DFT results

Within PBEsol on HSE06 geometries, the point defect Be_C in cubic C [#227] (charge 0, spin 1, about Cs symmetry, nucleus: C with 3 C at 1.50 to 1.51 Å and 1 Be at 1.74 Å, with the most spin, mean of 2 alike) is found to have a carbon-13 contact hyperfine coupling of 23.5 MHz, a b(¹³C) (where A∥ = a + 2b) of 16.5 MHz and a Voronoi spin population of the atom of 0.274 electrons. The Mg_Si–Be_Si center in 4H-SiC [#186] (4H polytype, charge -1, spin 1/2, on the hexagonal site of Si and the hexagonal site of Si, about C1 symmetry, nucleus: C with 3 Si at 1.83 to 1.85 Å and 1 Mg at 2.12 Å, 3.38 Å from the atom with the most spin) was studied in DD-PBE0 on HSE06 geometries (remark: may be spin-contaminated), where its carbon-13 contact hyperfine coupling equals 17.6 MHz, its b(¹³C) (where A∥ = a + 2b) equals 13.7 MHz and its Voronoi spin population of the atom equals 0.139 electrons.